DFT results

Q: What does scalar-relativistic ωB97M-V give for a free pair of neutral selenium and rubidium atoms (lowest electronic state found, classical scattering by the repulsive part of the potential, by centre-of-mass energy) (remark: not checked against measurements)?
A: The momentum-transfer cross section (at 100 eV) is 4.69 Å², the momentum-transfer cross section (at 300 eV) is 2.81 Å², the momentum-transfer cross section (at 1000 eV) is 1.47 Å² and the momentum-transfer cross section (at 3000 eV) is 0.774 Å².

Task: estimate the rev-vdW-DF2//r2SCAN+rVV10 result for the reaction [C2H3O2]* + MoCp2H2 → H* + [C2H3O2]MoH(C5H5)2* (MoCp2H2 = bis(cyclopentadienyl)dihydridomolybdenum) at a full inhibitor layer of acetic acid (bound by AcOH + OH* → C2H3O2* + H2O; 5.4 per nm²) on a-Al2O3 with an OH site density of 7.2 sites/nm² (1.11 nm² cell) (remark: not checked against measurements; a higher saddle may lie on the way; an unconfirmed saddle; one patch of a glass that a learned potential made; other bonds change too; the reference layer relaxed to a lower form; the slab has a lower form).
Answer: transition-state energy (relative to the separated reactants) 2.90 eV and activation barrier (from the adsorbed state) 3.44 eV

Task: estimate the a mean-field microkinetic model on RPBE//rev-vdW-DF2 (worse than guessing on published processes) result for thermal atomic layer deposition of rhodium on Rh(111) from alternating pulses of Rh(hfac)(CO)2 and Al(CH3)3 (doses: 10 Pa for 2 s then 100 Pa for 10 s, with 5 s purges, hfac: hexafluoroacetylacetonate) (remark: this model missed its lab check; the model has no sink for the precursor's carbon, so any that stays limits growth; saturation is unsure, as dense layers rebuild the surface; no growth of Rh, with solid C favoured; that may be false, as this functional puts deposition too far uphill).
Answer: net Rh growth per cycle (100 °C) 0.00 atoms/nm² and net Rh growth per cycle (200 °C) 0.00 atoms/nm²

Task: estimate the r2SCAN-D4//ωB97X-D3(BJ) result for the gas-phase dissociative electron attachment e⁻ + IrCp(PF3) → Ir(PF3) + Cp⁻ (remark: not checked against measurements; a ground state's spin is unsure).
Answer: thermochemical threshold energy at 0 K 1.60 eV

Q: What does transition-state theory on CCSD(T)//PBE0-D3(BJ) give for the gas-phase reaction GaCl2(NiPr2) → GaCl2(NHiPr) + propene (remark: not checked against measurements)?
A: The log10 of the high-pressure rate constant in s⁻¹ (200 °C) is -19.2, the log10 of the high-pressure rate constant in s⁻¹ (300 °C) is -13.5 and the log10 of the high-pressure rate constant in s⁻¹ (400 °C) is -9.4.

Q: What does HSE06 on r2SCAN geometries give for an O atom (bonded to 1 In and 3 Zn; 3.02 Å from the defect) at interstitial H (charge -1; as H on metal; nearest metals Zn at 1.6 Å, In at 2.0 Å, Zn at 2.8 Å, Zn at 3.5 Å and Zn at 3.6 Å) in amorphous 2:1:2 indium-gallium-zinc oxide (remark: such values missed their lab check; a learned potential made the glass; usually not the lowest form at this charge)?
A: The quadrupole coupling C_Q of ¹⁷O is 1.32 MHz.

Task: estimate the r²SCAN result for an In atom (with a share of the trapped electrons; neighbours O at 2.17, 2.23, 2.24 and 2.25 Å; nearest metal Zn at 2.64 Å; 3.34 Å from the defect) at interstitial H (charge -1; as a hydroxyl; nearest metals Zn at 2.4 Å, Zn at 2.5 Å, In at 2.5 Å, In at 2.9 Å and In at 3.3 Å) in amorphous 5:1:3 indium-gallium-zinc oxide (remark: a learned potential made the glass; it may ionize in a larger cell; metals trap two of the electrons, and in HSE06 such forms are almost never as stable as charge +1; includes a lasting rearrangement of the glass).
Answer: gain of s electrons in the atom's sphere (relative to the same atom without the defect) 0.13

Task: estimate the ωB97X-D3(BJ) result for gaseous Nb(SiH3)2Cp(CO)3.
Answer: dipole moment 4.05 D